First-principles data

| Formula | Space group | System | Theory | Remark | Result |
|---|---|---|---|---|---|
| bixbyite In₂O₃ | Ia3̄ | Liᵢ, charge +1 | DFT (r2SCAN) | - | on-site force constant of Li (softest direction) 4.0 eV/Å²; on-site force constant of Li (intermediate direction) 8.1 eV/Å²; on-site force constant of Li (stiffest direction) 10.1 eV/Å² |
| rhombohedral GaInO₄Zn | R3m | Li_Ga, ordered model, charge -2 | DFT (r2SCAN) | - | on-site force constant of Li (softest direction) 2.9 eV/Å²; on-site force constant of Li (intermediate direction) 4.9 eV/Å²; on-site force constant of Li (stiffest direction) 4.9 eV/Å² |
| monoclinic Ga₂O₃ | - | Li_Ga, tetrahedral Ga site, charge -2 | hybrid DFT (HSE06) | - | on-site force constant of Li (softest direction) 4.8 eV/Å²; on-site force constant of Li (intermediate direction) 5.7 eV/Å²; on-site force constant of Li (stiffest direction) 7.7 eV/Å² |
| 4H-CSi | P6₃mc | Li_C, 4H polytype, quasi-cubic (k) C site, charge +3, Li relaxed off the site, like an interstitial beside a vacancy | DFT (PBEsol) | from a small supercell, whose images affect the defect strongly | on-site force constant of Li (softest direction) 7.2 eV/Å²; on-site force constant of Li (intermediate direction) 12.0 eV/Å²; on-site force constant of Li (stiffest direction) 12.2 eV/Å² |
| rutile O₂Sn | - | Li_Sn, charge -3 | DFT (r2SCAN) | - | on-site force constant of Li (softest direction) 2.2 eV/Å²; on-site force constant of Li (intermediate direction) 2.8 eV/Å²; on-site force constant of Li (stiffest direction) 4.1 eV/Å² |
| AlN | - | Li_Al, charge -2 | hybrid DFT (HSE06) | - | on-site force constant of Li (softest direction) 5.3 eV/Å²; on-site force constant of Li (intermediate direction) 6.3 eV/Å²; on-site force constant of Li (stiffest direction) 6.3 eV/Å² |
| β-N₄Si₃ | - | Li_Si, charge -3 | DFT (PBEsol) | its small supercell probably lowers the symmetry | on-site force constant of Li (softest direction) 7.1 eV/Å²; on-site force constant of Li (intermediate direction) 8.3 eV/Å²; on-site force constant of Li (stiffest direction) 9.6 eV/Å² |
| baddeleyite-type HfO₂ | - | Liᵢ, charge +1 | DFT (PBEsol) | - | on-site force constant of Li (softest direction) 1.8 eV/Å²; on-site force constant of Li (intermediate direction) 6.9 eV/Å²; on-site force constant of Li (stiffest direction) 13.0 eV/Å² |
| zinc-blende AlAs | F-43m | Li on Al's site, charge -2 | hybrid DFT (HSE06) | - | on-site force constant of Li (in any direction) 4.2 eV/Å² |
| Ge | - | Li_Ge, charge -3, Li relaxed off the site, like an interstitial beside a vacancy | hybrid DFT (HSE06) | rough, as its electronic state depends on the k-points; rough, as an atom is too loosely held to be harmonic | on-site force constant of Li (softest direction) 2.4 eV/Å²; on-site force constant of Li (intermediate direction) 3.7 eV/Å²; on-site force constant of Li (stiffest direction) 3.8 eV/Å² |
| InP | - | Liᵢ, charge +1 | hybrid DFT (HSE06) | - | on-site force constant of Li (in any direction) 2.6 eV/Å² |